* orthorhombic Cs4Cu3Ag (space group Pmm2), +2% biaxial strain in (001), no Poisson relaxation: r2SCAN meta-GGA (remark: without LO-TO splitting) highest zone-center phonon 202 cm-1
* trigonal ScAl5N6 (space group P3m1): PET-OMAD-S (machine-learned potential) (remark: without LO-TO splitting) highest zone-center phonon 822 cm-1